DFT results

## ZrTeS4, 2D sheet
PBEsol results
electron affinity: 4.80 eV

## In2Ga2AlN5 [C2], (100) surface, 11.1 Å film
PBEsol results
electron affinity: 3.83 eV

## W3S4Te2 [Cm], sheet, 2 layers
HLE16 results
remark: doubtful
electron affinity: 4.37 eV

## trigonal NaFeO6I [P312], (11-20) surface plane, 5.0 Å thick layer
PBEsol+U results
electron affinity: 5.39 eV

## hexagonal cadmium oxide [P63/mmc], (0001) surface plane, 11.8 Å thick layer
HSE06 results
electron affinity: 4.35 eV

## In4AlAs2Sb3 [Imm2], (100) surface, 8.9 Å film
HSE06 results
electron affinity: 3.68 eV

## Sc2Sb2Se3Te3 [Cm], sheet, 1 layer
r²SCAN+rVV10 results
remark: doubtful
electron affinity: 4.09 eV

## CaTlTeI, sheet
PBEsol+D3(BJ) results
remark: doubtful
electron affinity: 3.62 eV

## rhombohedral platinum disulfide [R-3m], 2D sheet, thickness of 2 layers
TASK results
electron affinity: 4.41 eV

## Rb2PdF3Cl [Amm2], (110) surface, 8.9 Å film
r²SCAN+SOC results
electron affinity: 3.08 eV

## orthorhombic Pb2HgF6 [Immm], (110) surface plane, 10.0 Å thick layer
r2SCAN results
electron affinity: 3.75 eV

## monoclinic Hf2SnSe6 [C2/m], 2D sheet, layer count 1
rVV10 results
electron affinity: 5.52 eV

## ZrS2Br2, 2D sheet
LDA results
electron affinity: 4.88 eV

## monoclinic gallium tantalate [C2/m], (110) surface plane, 10.8 Å thick layer
MS-PBEl results
electron affinity: 2.93 eV

## tetragonal Na2AgCl3 [I4/mmm], (100) surface plane, 7.8 Å thick layer
LAK results
electron affinity: 2.51 eV

## Pb5S3Se2 [C2/m], (110) surface, 8.0 Å film
r2SCAN results
electron affinity: 3.49 eV